Within rev-vdW-DF2//r2SCAN+rVV10, the reaction W(CO)6 → W(CO)5* + CO at a full inhibitor layer of (dimethylamino)trimethylsilane (bound by SiMe3(NMe2) + H* → SiC3H9* + C2H7N; 2.8 per nm²) on a-SiO2 with a surface OH coverage of 4.1 per nm² (1.45 nm² periodic slab model) (remark: not checked against measurements; an unconfirmed saddle; one patch of a glass that a learned potential made; the slab has a lower form) is found to have an apparent activation energy relative to the separated reactants of 1.86 eV, an activation barrier from the adsorbed state of 2.32 eV and an increase in TS energy caused by the inhibitor, relative to the uninhibited surface, each at its best site of 1.14 eV.